Calculations on the reaction O-Ni(dmap)* + H2O → O-Ni(OH)* + Hdmap (co-reactant's ligand exchange; following O-H* + Ni(dmap)2 → O-Ni(dmap)* + Hdmap; the grafted Ni is bonded to one O of the surface; dmap = 1-dimethylamino-2-propoxo) on α-cristobalite SiO2(101) with 4.9 single silanols per nm² (1.63 nm² cell) with transition-state theory on ωB97M-V//r2SCAN+rVV10 (remark: r2SCAN+rVV10 missed its lab check on barriers; a higher saddle may lie on the way; the products lie above the transition state; the reference surface isn't in its lowest form; the reference surface relaxed to a lower form) yield a common logarithm of the barrier-crossing frequency per free site, in s⁻¹, from the gas at 1 Torr and 200 °C of 4.5, a common logarithm of the barrier-crossing frequency per free site, in s⁻¹, from the gas at 1 Torr and 300 °C of 4.0, a common logarithm of the barrier-crossing frequency per free site, in s⁻¹, from the gas at 1 Torr and 400 °C of 3.7, a log10(k/s⁻¹) from the adsorbed state at 100 °C of 7.2, a log10(k/s⁻¹) from the adsorbed state at 200 °C of 8.4 and a log10(k/s⁻¹) from the adsorbed state at 300 °C of 9.1. With HSE, we obtain for the Cd$_{\mathrm{Al}}$ defect in aluminum nitride (AlN) (charge +1, spin 1, about C1 symmetry, nucleus: Al with 4 N at 1.87 to 1.89 Å, 1.89 Å from the atom with the most spin, the higher in isotropic coupling's size of 2 such) an e²qQ/h of ²⁷Al of 4.36 MHz, a quadrupole asymmetry parameter of 0.72, a site spin magnetisation (Voronoi-cell integration) of -0.002 electrons, a net s-electron spin within the atom's projector augmented-wave sphere of -0.003 electrons, a p contribution to the site's PAW-sphere spin magnetisation of -0.003 electrons and an atomic d spin population ρ$_d$ (PAW sphere) of 0.005 electrons. Calculations on one impact of a neutral 50 eV Ar atom on bare Si0.5Ge0.5(100), with buckled dimers (p(2×2)) (incident along the normal, on a line that passes 0.68 Å from Ge 4.4 Å below the top and 1.25 Å from Si 5.8 Å below the top, slab at 0 K, depths below the host's highest atom, negative above it) with r2SCAN molecular dynamics (remark: the slab is thin for this impact; one trajectory, not a mean) yield a depth z of the projectile 26.4 fs into the simulation of 1.77 Å, a depth z of the projectile 31 fs into the simulation of 2.42 Å, a depth z of the projectile 38.5 fs into the simulation of 3.25 Å, a depth z of the projectile 75.8 fs into the simulation of 2.79 Å, a depth z of the projectile 206.8 fs into the simulation of 2.54 Å and a depth z of the projectile 332.8 fs into the simulation of 4.68 Å. Calculations on Al-site Bi in AlAs8Ga7 (F-43m) (an ordered alloy, with the pure elements as reservoirs) with rev-vdW-DF2 with HSE06 band edges (remark: not checked against measurements) yield an E$_{form}$ (E$_F$ at midgap) of 2.81 eV and an equilibrium charge state for a mid-gap Fermi level of 1 e. With LC-ωPBE-D3(BJ)/SMD//B3LYP-D4, we obtain for NH$_3$-mediated Ge–Si bond hydrolysis in Ge(SiH$_3$)$_2$(OH)–SiH$_3$ (SiGe cluster model) in water (3 further explicit waters, etchant at 1 mol/L, associative path) (remark: this method missed its lab check; the change with temperature is unreliable; ωB97M-V's barriers for Ge and SiGe are far above those from measured etch rates) a log10 k (Eyring, per bond, k in s⁻¹, 80 °C, 1 M etchant) of -8.0. With r²SCAN, we obtain for F_i in a-InGaZnO$_4$ (quench rate 270 K/ps) (Fermi level at the conduction band minimum, against ½F2) (remark: a learned potential made the glass; not checked against measurements) a σ(E$_f$) over sites, q = -1 of 0.28 eV. With r²SCAN, we obtain for a Ga atom (with a share of the trapped electrons; neighbours O at 1.86, 1.90 and 1.94 Å; nearest metal Ga at 2.49 Å; 3.08 Å from the defect) at interstitial H (charge -1; as a hydroxyl; nearest metals Ga at 2.5 Å, Zn at 2.6 Å, Zn at 2.8 Å, Zn at 2.8 Å and Ga at 3.1 Å) in a-Ga-Zn-O (cation ratio Ga:Zn = 1:1) (remark: such values missed their lab check; a learned potential made the glass; metals trap two of the electrons; includes a lasting rearrangement of the glass; the sign means little, as η is near 1) a nuclear quadrupole coupling constant C_Q of ⁷¹Ga of 15.1 MHz and a η (EFG) of 0.78. With PBEsol ΔSCF on r2SCAN+rVV10 geometries, we obtain for an N atom (in C9H24N3Zr; bonded to 2 C and Zr, and to 2 Mo of the surface) of reacted Zr(NEtMe)4 (split into C9H24N3Zr (on Mo and O) and C3H8N (on Mo)) on Mo(110) slab with a p(2×1) array of O adatoms in threefold-coordinated hollows (½ monolayer) (coverage 0.55 per nm²) (remark: not checked against measurements; other products may be lower) a core-level N 1s binding-energy shift (relative to N bonded to 2 C and Zr in gaseous Zr(NEtMe)4, after adding the adsorbate-free surface's work function) of 1.06 eV. With optB88-vdW//rev-vdW-DF2, we obtain for Al(CH$_3$) adsorbate on NiAl(100), Al-terminated (remark: the same calculation in rev-vdW-DF2 missed its lab check) a formation energy referenced to solid Al and gas-phase CH$_4$ and H$_2$ of -0.69 eV. With PBEsol on HSE06 geometries, we obtain for V$_{\mathrm{O}}$–Y$_{\mathrm{Hf}}$ in orthorhombic hafnium oxide (HfO$_2$) (#29) (charge +2, spin 1/2, on the O site with 3 Hf at a mean 2.10 Å, about C1 symmetry, nucleus: O with 2 Hf at 2.11 to 2.13 Å, 1 O at 2.30 Å and 1 Y at 2.34 Å, with the most spin) (remark: the electron may be partly the host's own) an isotropic hyperfine parameter a for ¹⁷O of -31.8 MHz, an axial component of the ¹⁷O hyperfine tensor, (A∥ − A$_{iso}$)/2 of -68.6 MHz, an e²qQ/h for ¹⁷O of -6.70 MHz and a site spin magnetisation (Voronoi-cell integration) of 0.449 electrons. Calculations on the gas-phase dissociative electron attachment e⁻ + Pt(vtms)(CO)2 → Pt(CO)2⁻ + SiMe3(vinyl) (vtms: vinyltrimethylsilane) with B2GP-PLYP-D3(BJ)//ωB97X-D3(BJ) (remark: not checked against measurements) yield a thermodynamic threshold (T = 0 K) of 0.52 eV. With HSE, we obtain for S$_{\mathrm{C}}$–B$_{\mathrm{C}}$ in 4H-silicon carbide (4H polytype, charge 0, spin 1/2, on the hexagonal site of C and the quasi-cubic site of C, about C1 symmetry, nucleus: Si with 4 C at 1.88 to 1.90 Å, 2.73 Å from the atom with the most spin) (remark: probably depends on the cell's size) a site spin magnetisation (Voronoi-cell integration) of 0.059 electrons, a p contribution to the site's PAW-sphere spin magnetisation of 0.004 electrons and an atomic d spin population ρ$_d$ (PAW sphere) of 0.013 electrons. Calculations on a Ga atom (bonded to 5 O; 3.40 Å from the defect) at an O vacancy holding one H (charge +1; as H on metal; the missing O was bonded to 3 Ga; nearest metals Ga at 1.9 Å, Ga at 2.2 Å, Ga at 2.5 Å, Ga at 3.4 Å and Ga at 3.4 Å) in a-In-Ga-O (cation ratio In:Ga = 1:5) with r²SCAN (remark: not checked against measurements; a learned potential made the glass; includes a lasting rearrangement of the glass; without the cell's charged background, about 0.2 eV higher per unit of positive charge; with the core hole its sign may differ) yield an initial-state Ga 1s core-level binding energy shift relative to the Ga average in the defect-free film of 0.02 eV and an initial-state Ga 1s core-level binding energy shift relative to the same atom in the defect-free structure of 0.09 eV. With r²SCAN, we obtain for the Re$_{\mathrm{Mg}}$ defect in magnesium oxide (MgO) (net spin 3 μB at charge +2 and 2 μB at charge +1) (remark: such values missed their lab check) a full width at half maximum of the emission band at 0 K for electron capture at charge +2 of 0.70 eV and a PL FWHM (0 K, hole capture, initial charge +1) of 0.72 eV. Calculations on cubic sodium chloride (NaCl) (#225) (in tension along [110], other stresses relaxed) with r²SCAN (remark: past the first instability in r2SCAN) yield a bond distance r_Na–Cl (bond with the largest elongation, ε$_{tensile}$ = 28.7%) of 3.180 Å, a bond distance r_Na–Cl (bond with the largest elongation, ε$_{tensile}$ = 30%) of 3.201 Å, a bond distance r_Na–Cl (bond with the largest elongation, ε$_{tensile}$ = 32.5%) of 3.245 Å, a bond distance r_Na–Cl (bond with the largest elongation, ε$_{tensile}$ = 35%) of 3.289 Å and a bond distance r_Na–Cl (bond with the largest elongation, ε$_{tensile}$ = 37.5%) of 3.334 Å. With HSE, we obtain for Pb on Mg's site in MgAl2O4 spinel (Fd-3m) a zero-phonon line energy E$_{ZPL}$ for capture of an electron by the defect with charge +1 of 3.86 eV, a d$_{FC}$ (electron capture, initial charge state +1) of 1.14 eV, a mean energy of the phonons coupled to electron capture by a center of charge +1 of 92 meV, a HR factor S, lower limit (e⁻ capture, charge state +1) of 12.4, a classical ΔE$_b$ for nonradiative electron capture at charge +1 of 1.63 eV and a PL peak position for radiative electron capture by the +1 charge state of 2.72 eV.